| compound | symmetry | system | functional | dilute-limit defect resistivity per at.% [μΩ cm per at.%] |
|---|---|---|---|---|
| Al | Fm-3m, No. 225 | P<sub>Al</sub> | RPBE + defect scattering theory | 1.97 |